compound  symmetry  case  theory  lowest optical phonon frequency at Γ (imaginary shown as negative) [cm-1]
PdAuAg2  Pmm2, no. 25  -  PBEsol  67.18
Lu3ScS4  Pm-3m  -  r2SCAN  71.52
rutile-type zirconium dioxide  -  in the unit cell of SnO2  CHGNet 0.3.0 (machine-learned potential)  92.02
WSSe  -  sheet, +1.5% biaxial strain in its plane  PBE  195.5
ordered Ga0.75Al0.25As  I-42m, no. 121  +3% [100] uniaxial strain, lateral dimensions fixed  PBEsol  77.41
gallium selenide  -  sheet, uniaxial strain of +1.5% parallel to the shortest primitive vector  LDA  50.41
Pd5InSn  R3m, no. 160  -  PET-MAD-S 1.6 (machine-learned potential)  39.63
wurtzite indium nitride  -  -  WC  83.28